formula	system	method	remark	last normal stress before it first gives way [GPa]
substitutional S solute at the (221)[1$\bar{1}$0] Σ9 symmetric tilt grain boundary of fcc Cu	1 S per 0.39 nm² of GB, tension ⊥ GB, 0 K, fixed lateral cell, 80-site bicrystal, min. lateral size 5.1 Å, GB–GB distance 12 Å	RPBE	not checked against measurements	8.6